First-principles data

Within DFT (r2SCAN), a Ga atom (with a share of the trapped electrons; neighbours O at 1.92, 1.96 and 1.98 Å; nearest metal In at 2.78 Å; 1.61 Å from the defect) at an O vacancy (charge 0; the missing O was bonded to 3 In and 1 Ga; nearest metals Ga at 1.6 Å, In at 1.8 Å, In at 2.6 Å, In at 2.7 Å and Ga at 3.2 Å) in amorphous In-Ga-Zn oxide (In:Ga:Zn = 1:4:1) (remark: not checked against measurements; a learned potential made the glass; with the core hole its sign may differ) is found to have an initial-state Ga 1s binding-energy shift (relative to its element's mean in the defect-free film) of 0.50 eV and an initial-state Ga 1s binding-energy shift (relative to the same atom without the defect) of 0.19 eV.

A Cd dopant on a C site (Cd_{C}) in titanium silicon carbide (Ti₃SiC₂) [P6₃/mmc] was studied in optB86b-vdW on r2SCAN geometries (remark: not checked against measurements), where its solution energy (against bulk Cd and diamond) equals 7.16 eV.

An O atom (bonded to 3 Ga and 1 Zn at 1.87 to 2.12 Å) in amorphous gallium-zinc oxide (5:1 Ga:Zn) (quenched structure 4, no defects) was studied in HSE06 on r2SCAN geometries (remark: such values missed their lab check; a learned potential made the glass), where its quadrupole coupling C_Q of ¹⁷O equals -2.45 MHz.

Within PBEsol ΔSCF on r2SCAN geometries, the O–Sn complex (O_{As}–Sn_{Ga}) in zinc-blende gallium arsenide (charge 0, atom: Sn with 3 As at 2.67 Å and 1 O at 2.99 Å, part of the defect) (remark: such values missed their lab check, which had only other elements; one k-point can split like atoms by about 0.3 eV) is found to have a core-level Sn 3d binding-energy shift (relative to Sn on Ga's site at charge +1) of -1.05 eV.

a free-standing TiO₂(110) thin film (rutile, P42/mnm, 6 cation layers) (bare 2×1 supercell of 38 Å² with 1 Hf substituting for Ti, dopants in cation layer 2 from the surface) was studied in r2SCAN+rVV10 (remark: not checked against measurements), where its mean effective coordination number of Hf equals 5.8, its mean bond length of Hf equals 2.049 Å, its mean Bader charge of Hf equals 2.63 e and its mean change in the bond vectors far from the dopants equals 0.01 Å.

Within RPBE on r2SCAN geometries, an Pd atom dissolved interstitially in amorphous Cu₅₀Ta₅₀ (relaxed from the largest voids, site-averaged) (remark: not checked against measurements; a learned potential made the glass) is found to have a solution energy (against bulk Pd) of -0.12 eV and a solution energy at the easiest hop's saddle (against bulk Pd) of 1.10 eV.

Within r2SCAN with HSE06 band edges, a P dopant on an Al site (P_{Al}) in ordered Ga₀.₈₇₅Al₀.₁₂₅As [F4̄3m] (ordered alloy, elemental reference states for all atomic chemical potentials) (remark: not checked against measurements) is found to have a formation energy with Fermi level in mid gap of 3.05 eV and a most stable charge with Fermi level in mid gap of 1 e.

the oxidation of the Si–Ge bond in the SiGe cluster model Si(OH)F₂-GeH₃ by HO₂⁻ in water (explicit solvation by 3 extra waters, 1 molar etchant, oxidation in more than one elementary step) was studied in ωB97M-V/C-PCM//B3LYP-D4 (remark: this method missed its lab check; no saddle was found, so a constrained structure stands in for it), where its Gibbs energy of the first transition state relative to the separated reactants (Si-O forms, 25 °C) equals 13.0 kJ/mol.

Within DFT (r2SCAN), an O atom (bonded to 1 In and 3 Zn; 3.69 Å from the defect) at interstitial H (charge -1; as a hydroxyl; nearest metals Zn at 2.2 Å, Zn at 2.4 Å, Zn at 2.5 Å, Zn at 2.5 Å and Zn at 2.6 Å) in amorphous indium-zinc oxide (1:3 In:Zn) (remark: not checked against measurements; a learned potential made the glass; it may ionize in a larger cell; metals trap two of the electrons, and in HSE06 such forms are almost never as stable as charge +1; without the cell's charged background, about 0.2 eV higher per unit of positive charge; with the core hole its sign may differ) is found to have an initial-state O 1s binding-energy shift (relative to its element's mean in the defect-free film) of 0.49 eV and an initial-state O 1s binding-energy shift (relative to the same atom without the defect) of -0.01 eV.

The perfect screw dislocation in aluminum arsenide (AlAs) [F4̄3m] (Burgers vector 1/2⟨110⟩, line along ⟨110⟩, core structure: glide set, reconstructed with a double period, dipole array with cores 20 Å apart) was studied in DFT (r2SCAN) (remark: not checked against measurements), where its shortest Al-As bond (at the core) equals 2.40 Å, its longest Al-As bond (at the core) equals 2.60 Å, its As-As bond length (at the core) equals 2.60 Å and its Al-Al bond length (at the core) equals 2.74 Å.

HfO₂ in the tetragonal P42/nmc phase with 3.12% calcium and 6.25% niobium substitution on the cation sublattice (stress-free, Hf₂₉Nb₂CaO₆₄ SQS supercell, one configuration) was studied in DFT (LDA) (remark: the same calculation in r2SCAN+rVV10 missed its lab check; the tetragonal cell is distorted, and is tetragonal only on average), where its energy relative to the polar Pca21 phase equals 45.1 meV per formula unit.

Within RPBE on r2SCAN+rVV10 geometries, a zero-bias MIM junction of FE Hf₀.₅Zr₀.₅O₂(001) (Pca2_1) with W(110) on both sides (8 cation planes thick, ordered alloy, bcc W strained to fit the film, abrupt single-domain model, polarization counted from cubic fluorite, with Hf in place of all the outermost cations at its top interface, polarized away from the top interface) (remark: the same calculation in HSE06 missed its lab check) is found to have an electron barrier (interface that the polarization points away from) of 1.30 eV, an electron barrier (interface that the polarization points toward) of 1.84 eV, a hole barrier (interface that the polarization points away from) of 2.87 eV and a hole barrier (interface that the polarization points toward) of 2.32 eV.

Within G0W0@ωB97X-D3(BJ)//ωB97X-D3(BJ), gaseous CH2FCHF2 (name: 1,1,2-trifluoroethane) (remark: not checked against measurements) is found to have a binding energy of occupied level 11 (counted from the highest, with levels of like energy grouped) of 22.5 eV, a binding energy of occupied level 12 (counted from the highest, with levels of like energy grouped) of 25.7 eV, a binding energy of occupied level 13 (counted from the highest, with levels of like energy grouped) of 38.0 eV and a binding energy of occupied level 14 (counted from the highest, with levels of like energy grouped) of 39.7 eV.

Ag on Hf's site in monoclinic HfO2 [P21/c] (charge +2, spin 1/2, about C1 symmetry, nucleus: O with 3 Hf at 2.06 to 2.11 Å, 2.61 Å from the atom with the most spin) was studied in hybrid DFT (HSE06), where its net p spin on the atom (in its PAW sphere) equals 0.083 electrons.

the reaction Al(C2H5)3* → Al(C2H5)2* + C2H5* on Al-terminated γ-TiAl(110) precovered with 2.9 CH3CH(CH3)O per nm² (1.37 nm² cell) was studied in rev-vdW-DF2 (remark: this method missed its lab check on clean surfaces' barriers; it may split as it lands; the saddle has no imaginary mode on a rigid slab), where its activation barrier from the adsorbed reactant equals 0.14 eV.

the reaction Ni(iPr-amd)2(g) + Al(CH3CH(CH2)CH3)3(g) → NiAl(s) + 2 CH3CH(CH3)NC(CH3)NC(CH3)CH3(g) + 3 CH3C(CH2)CH3(g) + 5/2 H2(g) (iPr-amd: N,N'-diisopropylacetamidinate) was studied in ωB97M-V with measured sublimation enthalpies and rev-vdW-DF2's formation energy of the solid (remark: this method missed its lab check), where its reaction enthalpy at 298 K equals 1.36 eV.

A Cr dopant on a Ta site (Cr_{Ta}) in orthorhombic strontium bismuth tantalate [Cmc2₁] was studied in hybrid DFT (HSE06), where its distance from the Cr atom to its nearest neighbour, O (charge -2) equals 1.97 Å and its displacement of the Cr atom from the lattice site (charge -2) equals 0.08 Å.

Within optB88-vdW//rev-vdW-DF2, an adlayer of PtCp on Pt(111) (cell cross-section 1.69 nm^2) (remark: not checked against measurements) is found to have a mean formation energy per adsorbate (0.6 per nm², against Pt(s), CH4(g) and H2(g)) of 4.99 eV, a mean formation energy per adsorbate (1.2 per nm², against Pt(s), CH4(g) and H2(g)) of 5.10 eV, a mean formation energy per adsorbate (2.4 per nm², against Pt(s), CH4(g) and H2(g)) of 5.14 eV, a mean formation energy per adsorbate (3.5 per nm², against Pt(s), CH4(g) and H2(g)) of 5.31 eV, a mean formation energy per adsorbate (4.1 per nm², against Pt(s), CH4(g) and H2(g)) of 5.42 eV and a mean formation energy per adsorbate (4.7 per nm², against Pt(s), CH4(g) and H2(g)) of 5.59 eV.

Within RPBE, interfacial Mn at coincident Rh(111)/TiN(001) (A = 1.00 nm² per solute, coincidence lattice of 16:11 surface meshes, azimuthal rotation 4.3°, TiN strained by 2.4% and -0.8%) (remark: not checked against measurements; an idealized interface, with no sites tried inside the TiN) is found to have a segregation energy from a substitutional site in bulk Rh (negative if bound) (most stable site) of -0.08 eV.

Within r2SCAN+rVV10, EtOH adsorbed on α-quartz SiO2(0001) with 9.7 F per nm² (adsorbed as the whole molecule, 0.70 per square nanometre) is found to have a net Bader charge on the adsorbate of 0.05 e and a vacuum level shift on adsorption of -0.78 eV.

B on Si's site next to Si on Hf's site in HfSiO4 [I41/amd] (in its lowest form at each charge) was studied in DFT (r2SCAN) (remark: the supercell may bias an open shell's anisotropy; not checked against measurements), where its slope of the formation energy with tensile biaxial strain in the (001) plane (charge -2, Fermi level at the valence band top) equals 68 meV/%, its slope of the formation energy with tensile strain under uniaxial stress along [100] (charge -2, Fermi level at the valence band top, minimum over orientations) equals -12 meV/% and its slope of the formation energy with tensile strain under uniaxial stress along [100] (charge -2, Fermi level at the valence band top, maximum over orientations) equals 77 meV/%.

The Nb–Sc complex (Nb_{Zr}–Sc_{Zr}) in m-zirconia (most stable configuration of each charge state) was studied in DFT (r2SCAN) (remark: the pair may not be bound; its two charges lie on unlike sites or axes; not checked against measurements), where its transition level above valence band (-1/-2) equals 3.90 eV, its pressure coefficient of the transition level's height above the valence band (-1/-2) equals 25 meV/GPa and its pressure coefficient of the transition level's depth below the conduction band (-1/-2) equals -24 meV/GPa.

Within DFT (r2SCAN), a Ge dopant on an Al site (Ge_{Al}) in platinum dialuminide (PtAl₂) [Fm3̄m] (Δμ_i ≤ 0 and vacancy E_f ≥ 0 as the only bounds on the rich limits, no limits from other compounds) (remark: not checked against measurements) is found to have a solution energy (Pt-rich, Ge from bulk Ge) of -0.65 eV and a solution energy (Al-rich, Ge from bulk Ge) of 0.80 eV.

A Ta dopant on an Al site (Ta_{Al}) in zinc-blende aluminum phosphide [F4̄3m] (q = +2) was studied in DFT (PBEsol) (remark: from a small supercell, whose images affect the defect strongly), where its distance from Ta to P (the 4 nearest P) equals 2.39 Å and its stretching force constant between Ta and P (the 4 nearest P) equals 11.3 eV/Å².